Simulation summary

Compound, Space group, Theory, Electronic density of states near the Fermi level (within about 0.2 eV) [states/eV per atom], Spin polarization near EF [%], Maximum local spin moment [μ_B]
cobalt aluminide (CoAl), "P2/m, No. 10", DFT-r2SCAN, 0.344, 6.41, 1.326